Calculated properties

Compound & Space group & System & Method & Remark & Surface energy σ [J m⁻²] \\
\hline
Ca4N2HBr & R-3m & (0001) surface & DFT-r2SCAN & may be polar & 1.17 \\
V2Nb2BaO11 & R-3m & (0001) surface, another cut & DFT-r2SCAN & may be polar & 1.70 \\